Simulation summary

Task: estimate the DD-RSH-CAM result for Se on O's site in Dy2O3 (Ia-3) (remark: a further charge may be stable; the carriers may be the host's own; a charge may not be stable).
Answer: highest stable charge q 6 e

Q: What does HSE06 + one-dimensional multiphonon theory give for Pb on Zr's site in monoclinic ZrO2 (P21/c) (net spin 1 μB at charge +1 and 0 μB at charge 0) (remark: the host also self-traps holes; from an extrapolated curve; such values missed their lab check badly, and real capture can be far faster)?
A: The direct multiphonon hole capture cross-section at 300 K, charge state 0 is 9.6e-16 cm², the direct multiphonon hole capture cross-section at 150 K, charge state 0 is 2.1e-16 cm², the direct multiphonon hole capture cross-section at 450 K, charge state 0 is 2.3e-15 cm², the hole capture coefficient Cp at 300 K by direct multiphonon capture, initial charge state 0 is 6.2e-09 cm³/s and the apparent activation energy Eσ for hole capture at charge 0, from the cross-section near 300 K is 0.06 eV.

Q: What does harmonic transition-state theory on optB88-vdW//rev-vdW-DF2 give for the decomposition of SiH4* to SiH3* + H* over Ni/Si-terminated NiSi(111) in the presence of coadsorbed CH2CHCH2 (1.7 nm⁻²) (1.16 nm² cell) (remark: the same calculation in rev-vdW-DF2 missed its lab check on clean surfaces' barriers)?
A: The 300 °C reverse rate constant per site at unit coverages, log10(k/s⁻¹) is -0.4 and the base-10 logarithm of the reaction probability per incident gas molecule at 300 °C, if not blocked by the layer is -2.5.

Q: What does GGA-PBEsol give for the band of the torsion of NH2 bonded to Al (mixed with the wag of NH2 bonded to Al; one mode per cell) at the reacting site after the step N-H* + N-Hf(NH2)3* → (N)2Hf(NH2)2* + NH3 (earlier: HfCl4 binds at N-H and loses Cl as HCl, then NH3 replaces the grafted group's Cl with NH2, releasing HCl (three times)) on AlN(10-10) fully covered with Al–NH2 and N–H groups (one adsorbate per top-layer Al or N) (0.9 nm² cell) (remark: not checked against measurements; the product may have lower forms; less sure, as it couples to atoms that were held; rough, from few k-points)?
A: The per-cell infrared absorption intensity summed over x and y in the surface plane is 24 km/mol.

Task: estimate the harmonic transition-state theory on r2SCAN+rVV10//rev-vdW-DF2 result for the Hf(NH2)Br3* fragmentation step giving HfBr3* + NH2* on a HfN(100) slab with an Hf/N mixed termination (remark: the same calculation in rev-vdW-DF2 missed its lab check on barriers).
Answer: lg(k_fwd/s⁻¹) at 200 °C -3.6, lg(k_fwd/s⁻¹) at 300 °C -0.7, lg(k_fwd/s⁻¹) at 400 °C 1.3 and 300 °C reverse rate constant per site at unit coverages, log10(k/s⁻¹) 10.1

Q: What does HISS + one-dimensional multiphonon theory with HSE06 coupling give for O_i–Al_Zn in InGaZnO4 (P2/m) (with its cations ordered, net spin 1 μB at charge 0 and 0 μB at charge -1) (remark: one charge is never the lowest (negative U); depends on where the coupling is taken; such values missed their lab check badly, and real capture can be far faster)?
A: The electron-capture cross section of the 0 charge state at 300 K, direct multiphonon process is 3.3e-16 cm².

Task: estimate the RPBE on r2SCAN+rVV10 geometries result for an Ir(001) top electrode / P4mm BaTiO3(001) / SrO-terminated SrRuO3(001) bottom electrode stack under short-circuit conditions (17 cation planes thick, ending in TiO2, cubic perovskite SrRuO3 and fcc Ir strained to fit the film, abrupt single-domain model, polarized away from the top interface, reached by spontaneous reversal from the opposite polarity) (remark: the same calculation in HSE06 missed its lab check; sensitive to spin; a band edge is near the Fermi level in r2SCAN+rVV10, so carriers may spill into the film).
Answer: φBn at the interface where P points from the electrode into the film 0.35 eV, φBn at the interface where P points from the film into the electrode 0.06 eV, p-type Schottky barrier with polarisation pointing away from the interface 1.56 eV and hole barrier height for polarization directed toward the interface 1.84 eV

Q: What does G0W0@ωB97X-D3(BJ)//ωB97X-D3(BJ) give for gaseous BCl2(OMe) (name: dichloro(methoxy)borane)?
A: The EB of occupied level 7 (numbered from the HOMO, degenerate levels grouped) is 14.5 eV, the EB of occupied level 8 (numbered from the HOMO, degenerate levels grouped) is 16.3 eV, the EB of occupied level 9 (numbered from the HOMO, degenerate levels grouped) is 16.7 eV, the EB of occupied level 10 (numbered from the HOMO, degenerate levels grouped) is 16.8 eV and the EB of occupied level 11 (numbered from the HOMO, degenerate levels grouped) is 18.5 eV.